1. bare Mo(110) surface, band of the C-H stretch of CH2 bonded to three Mo (the lower in wavenumber of 2 such; one mode per cell) at the reacting site after the step Me* → CH2* + H* (earlier: Me is adsorbed alone), cell area 1.1 nm²: PBEsol (remark: not checked against measurements; the product may have lower forms) IR intensity per cell with the field normal to the surface 0.6 km/mol
2. 4H-silicon carbide, Si_i, 4H polytype, charge +1, spin 1/2, about C1 symmetry, nucleus: Si with 4 C at 1.87 to 1.89 Å, 2.93 Å from the atom with the most spin: r2SCAN on HSE06 geometries (remark: this charge is never the stable one; probably depends on the cell's size; sensitive to the k-mesh) Voronoi spin population of the atom 0.027 electrons